First-principles data

formula; space group; case; functional; remark; result
diffusion of the pair of substitutional As and a vacancy on Si sites along the Σ3 (112)[1-10] symmetric tilt grain boundary in diamond-cubic Si; -; charge 0; r2SCAN; not checked against measurements; "migration energy barrier in the [1-10] direction 1.93 eV; migration energy barrier in the [11-1] direction 2.28 eV; lowest activation energy for migration along the boundary minus that in the bulk 0.79 eV; migration barrier in the easiest direction minus the bulk's, plus the segregation energy 0.02 eV"
diffusion of the Ta vacancy along the Σ13 (31-40) twin boundary in WC-type TaN; -; -; RPBE; not checked against measurements; "migration energy barrier in the [0001] direction 1.03 eV; migration energy barrier in the [5-720] direction 3.70 eV; lowest activation energy for migration along the boundary minus that in the bulk -0.68 eV; migration barrier in the easiest direction minus the bulk's, plus the segregation energy -1.59 eV"
titanium carbide (TiC); Fm-3m; interstitial Rh diffusion; PBEsol on r2SCAN geometries; not checked against measurements; "3D migration barrier 1.82 eV; highest saddle-point energy along the Rh diffusion path relative to bulk Rh 8.60 eV; energy cost of the true interstitial over the most stable form, where it replaces a host atom on its site 1.83 eV; Em for the direct interstitial mechanism, solute never residing on a host site 0.41 eV"
theta-alumina; -; interstitial Hf diffusion, path: the lowest for long-range travel along one line, charge +2; HSE06; "depends on the cell's size; not checked against measurements"; barrier height for migration 2.78 eV